Sr₂CN₂ClBr (Cm)
functional: DFT-r2SCAN
volume: 22.2 Å³ per atom

CsCuSe (Cmcm), -2.4% uniaxial strain along [100]
functional: DFT-PBEsol
volume: 34.8 Å³ per atom

digallium pentatelluride (I4/m), uniaxial strain ∥ [001]: +1.2%
functional: DFT-PBEsol
volume: 30.4 Å³ per atom

Eu2Pd4AsP3 (Amm2)
functional: DFT-HSE06
volume: 17.7 Å³ per atom